Q: What does GGA-PBEsol give for the (11-20) surface of TaNb2C2 [R-3m] (4.7 Å film)?
A: The E_surf is 3.4 J/m2.

Q: What does MACE-MPA-0 (machine-learned potential) give for the (101) surface of V8W [I4/mmm] (8.5 Å film)?
A: The E_surf is 2.8 J/m2.

Q: What does GGA-PBEsol give for the Nb2Si(101) surface [I4/mcm] (9.8 Å film)?
A: The E_surf is 2.6 J/m2.

Q: What does WC give for the (110) surface of VNi2Al3 [P4/mmm] (3.9 Å film) (remark: doubtful: it includes the strain energy of another functional's geometry)?
A: The E_surf is 2.1 J/m2.

Task: estimate the r²SCAN result for the La5Cu4Zn(101) surface [P4/mmm] (14.1 Å film).
Answer: E_surf 1.0 J/m2

Q: What does PET-OMat-S (machine-learned potential) give for the Cu7Al3(110) surface [C2/m] (7.1 Å film) (remark: doubtful: the cells may differ in a second way, such as a distortion that only some of them made, so their differences needn't come from the stated change)?
A: The E_surf is 1.5 J/m2.

Task: estimate the EAM (force field) result for the TaAl6(101) surface [I4/mmm] (8.4 Å film).
Answer: E_surf 1.1 J/m2

Task: estimate the DFT-LDA result for the LaYBC2(100) surface [I4mm] (11.2 Å film) (remark: doubtful: it includes the strain energy of another functional's geometry).
Answer: E_surf 1.6 J/m2

Task: estimate the vdW-DF-C09 result for the LaIrIn4(001) surface [Pmma] (22.3 Å film) (remark: doubtful: it includes the strain energy of another functional's geometry).
Answer: E_surf 1.1 J/m2

Task: estimate the DFT-LDA result for the Mg4In2N(110) surface [I41/amd] (7.7 Å film) (remark: doubtful: it includes the strain energy of another functional's geometry).
Answer: E_surf 1.1 J/m2

Task: estimate the HSE result for the Ni3Si(311) surface [Pm-3m] (4.2 Å film) (remark: doubtful: it includes the strain energy of another functional's geometry).
Answer: E_surf 2.2 J/m2

Q: What does GGA-PBEsol give for the WIr8(001) surface [I4/mmm] (7.7 Å film)?
A: The E_surf is 3.6 J/m2.

Task: estimate the HSE result for the TaAgS2(10-10) surface [P63/mmc] (8.5 Å film) (remark: doubtful: it includes the strain energy of another functional's geometry).
Answer: E_surf 1.1 J/m2

Task: estimate the HSE result for the HfPd2Ag(110) surface [P4/mmm] (9.6 Å film) (remark: doubtful: it includes the strain energy of another functional's geometry).
Answer: E_surf 1.4 J/m2

Q: What does GGA-PBEsol give for the (101) surface of HfO2 [P42/nmc] (14.6 Å film)?
A: The E_surf is 1.2 J/m2.

Q: What does PET-OMat-S (machine-learned potential) give for the (100) surface of BaSrAu4 [Immm] (4.7 Å film)?
A: The E_surf is 0.5 J/m2.